Computed values

According to DFT (PBEsol), the cadmium zinc sulfide Cd6ZnS7 [R3m, no. 160] has a bulk modulus B_0 of 63 GPa. At the rVV10 level, In2Br5Cl [P1, no. 1] shows an electron band mass of 0.32 m0. At the r2SCAN meta-GGA level, Zn2SSe [P-4m2] (+1.6% biaxial strain in the (001) plane) shows an atomic volume of 21 Å³ per atom. At the HSE06 hybrid DFT level, GaAl6Sb4As3 [R3m, no. 160] shows a computed E_gap of 1.0 eV. At the r2SCAN meta-GGA level, the cobalt fluoride CoF3 [R-3c, no. 167] shows a net magnetization of 1.0 μB per atom. At the PET-OMat-S (machine-learned potential) level, the gallium aluminum nitride GaAlN2 [P3m1, no. 156] shows an atomic volume of 11 Å³ per atom. According to DD-RSH-CAM, the yttrium indium nitride Y5InN6 [P2/m, no. 10] (under biaxial strain of +2.4% in the (010) plane, other dimensions fixed) has a computed minimum direct band gap of 1.752 eV. According to evGW0@r2SCAN, the calcium magnesium bismuth iodide CaMgBiI [R-3m, no. 166] has a computed minimum direct band gap of 2.670 eV.